First-principles data

[LAK ΔSCF on r2SCAN geometries] amorphous InGaZnO4 (cooled at 3 K/ps), In atom (with a share of the trapped electrons; neighbours O at 2.07, 2.14, 2.20, 2.28 and 2.43 Å; nearest metal In at 2.85 Å; 1.89 Å from the defect) at an O vacancy holding one H (charge -1; as H on metal; the missing O was bonded to 3 In; nearest metals In at 1.9 Å, In at 1.9 Å, In at 2.0 Å, Zn at 2.9 Å and Ga at 3.5 Å) (remark: not checked against measurements; a learned potential made the glass; metals trap two of the electrons, and in HSE06 such forms are almost never as stable as charge +1; includes a lasting rearrangement of the glass; without the cell's charged background, about 0.2 eV higher per unit of positive charge): In 3d XPS binding energy shift vs. the mean over In atoms in the defect-free film = -0.52 eV